r2SCAN on r2SCAN+rVV10 geometries predicts that an F atom (bonded to C; one of 3 alike) of gaseous trifluoroacetylacetone (enol) (Htfac) (isolated molecule) has a ground-state q_Bader(F) of -0.66 e, a final-state partial charge on F from Bader analysis, including the charge of the core hole of 0.08 e and a CLS_max − CLS_min for F 1s over like atoms (initial state) of 0.10 eV.
r2SCAN on r2SCAN+rVV10 geometries predicts that an F atom (bonded to Hf, and to Cu of the surface; one of 2 alike) of intact adsorbed HfF4 on pristine copper (111) substrate (coverage 1.14 per nm²) has a ground-state q_Bader(F) of -0.74 e, a final-state partial charge on F from Bader analysis, including the charge of the core hole of -0.04 e and an increase in the adsorbate's Bader electron population with the core hole (an overestimate of the charge transfer) of 0.40.
r2SCAN on r2SCAN+rVV10 geometries gives an F atom (in F5W; bonded to W, and to Ga of the surface) of the adsorbed product of the step O-H* + WF6 → O-WF5* + HF on amorphous InGaZnO₄ surface with OH at an areal density of 6.9 nm⁻² (coverage 0.86 per nm²) (remark: one small patch, and a learned potential made the glass; the surface is metastable, as it has a lower form; the product may have lower forms) a ground-state q_Bader(F) of -0.70 e, a final-state partial charge on F from Bader analysis, including the charge of the core hole of 0.00 e and an increase in the adsorbate's Bader electron population with the core hole (an overestimate of the charge transfer) of 0.22.
r²SCAN gives interstitial H in CaF2 (space group Fm-3m) (charge +1, atom: F with 1 H at 1.13 Å, 1 F at 2.26 Å and 4 Ca at 2.51 to 2.55 Å, 1.1 Å from the defect) a F Bader charge q (ground state) of -0.81 e and a F Bader charge variation ΔQ with respect to the perfect lattice of 0.04 e.
r²SCAN gives F migration by the interstitial mechanism in Ta2N (space group P-31m) (at the highest saddle for diffusion in three dimensions, F next to 4 Ta and 3 N) a q_Bader(F) of -0.83 e and a V_Bader(F) of 7.5 Å³.
r2SCAN on r2SCAN+rVV10 geometries predicts that an F atom (bonded to Si of the surface) of reacted SiF4 (split into F3Si (on Si) and F (on Si)) on clean NiSi(010) (Pnma setting, b the shortest axis) (coverage 0.89 per nm²) (remark: the thin slab distorts; the surface is metastable, as it has a lower form; other products may be lower) has a ground-state q_Bader(F) of -0.87 e, a final-state partial charge on F from Bader analysis, including the charge of the core hole of -0.09 e and an increase in the adsorbate's Bader electron population with the core hole (an overestimate of the charge transfer) of 0.35.
r²SCAN predicts that F at an interstitial site in tetragonal TiAl (space group No. 123) (most stable site, F next to 1 Al and 4 Ti) (remark: run without spin, though r2SCAN would give the crystal moments) has a q_Bader(F) of -0.99 e and a V_Bader(F) of 9.2 Å³.
r²SCAN predicts that a complex of Al substituting for Zr and F substituting for O in monoclinic ZrO₂ (space group No. 14) (charge 0, on the O site with 3 Zr at 2.05 to 2.16 Å, atom: F with 2 Zr at 2.20 to 2.27 Å, 1 Al at 2.36 Å and 5 O at 2.61 to 2.80 Å, part of the defect) has a F Bader charge q (ground state) of -0.82 e.
r2SCAN on r2SCAN+rVV10 geometries predicts that an F atom (in F2N; bonded to N; one of 2 alike) of reacted NF3 (split into F2N (on Ge) and F (on Ge)) on pristine p(2×2)-reconstructed Ge(100) with buckled dimers (coverage 0.78 per nm²) (remark: other products may be lower) has a ground-state q_Bader(F) of -0.39 e.
r2SCAN on r2SCAN+rVV10 geometries gives an F atom (bonded to 3 Co of the surface; one of 2 alike) of reacted F2 (split into 2 × F (on Co)) on pristine cobalt (0001) substrate (coverage 1.19 per nm²) (remark: other products may be lower) a ground-state q_Bader(F) of -0.69 e, a final-state partial charge on F from Bader analysis, including the charge of the core hole of -0.05 e and an increase in the adsorbate's Bader electron population with the core hole (an overestimate of the charge transfer) of 0.38.
r²SCAN gives a complex of F substituting for O and Ge substituting for Al in alpha-Al₂O₃ (charge 0, atom: F with 3 Al at 1.79 to 2.08 Å, 1 O at 2.26 Å and 1 Ge at 2.33 Å, part of the defect) a F Bader charge q (ground state) of -0.94 e.
r2SCAN on r2SCAN+rVV10 geometries predicts that an F atom (bonded to C, and to Ti of the surface) of intact adsorbed CHF3 on clean C54-TiSi₂(001) (coverage 0.64 per nm²) (remark: the thin slab distorts; the surface is metastable, as it has a lower form) has a ground-state q_Bader(F) of -0.70 e, a final-state partial charge on F from Bader analysis, including the charge of the core hole of -0.01 e and an increase in the adsorbate's Bader electron population with the core hole (an overestimate of the charge transfer) of 0.36.